Calculated properties

PdP3 (Im-3) by DFT-r2SCAN -> resistivity at 300 K of a square wire 8 nm wide in r2SCAN 121.7 μΩ cm
cubic InEr3N (Pm-3m, #221) by DFT-r2SCAN -> resistivity at 300 K of a square wire 8 nm wide in r2SCAN 51.2 μΩ cm
B1 HfN by DFT-r2SCAN -> resistivity at 300 K of a square wire 8 nm wide in r2SCAN 21.9 μΩ cm
tetragonal ZrHf4N5 (I4/m, #87) by DFT-r2SCAN -> resistivity at 300 K of a square wire 8 nm wide in r2SCAN 21.9 μΩ cm
rhombohedral Hf4C3N (R-3m, #166) by DFT-r2SCAN -> resistivity at 300 K of a square wire 8 nm wide in r2SCAN 32.5 μΩ cm
CaIn (I4/mmm) by DFT-r2SCAN -> resistivity at 300 K of a square wire 8 nm wide in r2SCAN 19.2 μΩ cm
orthorhombic CuNiSc (Pnma, #62) by DFT-r2SCAN -> resistivity at 300 K of a square wire 8 nm wide in r2SCAN 22.8 μΩ cm
tetragonal AlPd5Se2 (I4/mmm, #139) by DFT-r2SCAN -> resistivity at 300 K of a square wire 8 nm wide in r2SCAN 60.7 μΩ cm
α-Ti3SiC2 by DFT-r2SCAN -> resistivity at 300 K of a square wire 8 nm wide in r2SCAN 32.6 μΩ cm
cubic InCu4Mg (F-43m, #216) by DFT-r2SCAN -> resistivity at 300 K of a square wire 8 nm wide in r2SCAN 20.3 μΩ cm
orthorhombic Sc4As3Se (Cmmm, #65) by DFT-r2SCAN -> resistivity at 300 K of a square wire 8 nm wide in r2SCAN 32.3 μΩ cm
Zr5N2 (C2/m) by DFT-r2SCAN -> resistivity at 300 K of a square wire 8 nm wide in r2SCAN 158.3 μΩ cm
trigonal Sn2Se3 (P-3m1, #164) by DFT-r2SCAN -> resistivity at 300 K of a square wire 8 nm wide in r2SCAN 140.2 μΩ cm
tetragonal CuPd3Hf2 (P4mm, #99) by DFT-r2SCAN -> resistivity at 300 K of a square wire 8 nm wide in r2SCAN 22.8 μΩ cm